Computed values

crystal; space group; system; theory; calculated bandgap energy [eV]
TaNbIr; Fmmm; -; r²SCAN; 0.00
monoclinic C10H10Br4; P21/c, No. 14; at 2 GPa; HISS; 4.06